Calculations on the (Ca_Ga–V_O) defect complex in β-Ga2O3 [C2/m, monoclinic] (charge 0, spin 1/2, on the O site with 3 Ga at a mean 1.91 Å and the Ga site with 6 O at a mean 2.00 Å, about C1 symmetry, nucleus: Ga with 3 O at 1.83 to 1.86 Å, with the most spin) with DD-PBE0 on HSE06 geometries (remark: this charge is never the stable one; the isotropic part lacks core polarization) yield a gallium-69 contact hyperfine constant of 2265 MHz and an axial hyperfine coupling constant b of ⁶⁹Ga (with A∥ = a + 2b) of 83.0 MHz. With r2SCAN on HSE06 geometries, we obtain for the (Cd_Ga–Sn_Ga) defect complex in wurtzite GaN [P6_3mc, hexagonal] (charge +1, spin 1/2, about Cs symmetry, nucleus: Ga with 4 N at 1.92 to 1.98 Å, 5.2 Å from the atom with the most spin, mean of 2 alike) (remark: the isotropic part lacks core polarization; in a test radical the isotropic part was over 25% off the all-electron value) a gallium-69 contact hyperfine constant of -20.3 MHz and an axial hyperfine coupling constant b of ⁶⁹Ga (with A∥ = a + 2b) of 2.75 MHz.